Simulation summary

Compound & Case & Functional & Remark & Result \\
\hline
fluorine diffusing through bulk ruthenium & - & RPBE & the same calculation in r2SCAN missed its lab check & migration barrier of interstitial F 0.44 eV \\
substitutional chlorine impurity (Cl_O) in amorphous In-Ga-Zn-O of composition In:Ga:Zn = 1:3:2 & original O-site coordination: 1 Ga + 2 In at 1.85, 2.09 and 2.09 Å, respectively & HSE06 & a learned potential made the glass; not checked against measurements; one site in one model & energy change on filling the oxygen vacancy from ½Cl2 (charge 0 before and +1 after, Fermi level at the conduction band edge, negative if favourable) -0.86 eV \\
bare (111) surface of cubic bixbyite In2O3 & surface In atom (bonded to 4 O, and to Cl of the adsorbate; 0.8 Å below the adsorbate-free surface's top heavy atom) beside reacted TiCl4 (split into Cl3Ti (on In and O) and Cl (on In)), 0.56 nm⁻² coverage & r²SCAN on r²SCAN+rVV10 geometries & other products may be lower & Bader atomic charge q(In) in the electronic ground state 1.88 e; Bader charge of In with the core hole (hole charge included) 2.29 e \\
TiN(001)/a-HfO2/a-SiO2/TiN(001) with 1.7 nm⁻² of excess O & Ti atom (bonded to 5 N at 1.99 to 2.17 Å and 1 Cl at 2.69 Å; bonded to the added Cl; in the electrode's outer plane against the amorphous HfO2) at Cl on O's site (2.4 Å into the amorphous HfO2 from the electrode's outer plane) in a stack & r2SCAN & one small model of the interface; the stack has a lower, rebuilt form; includes a wider rearrangement of the stack & net atomic charge of Ti from Bader analysis of the ground state 1.83 e \\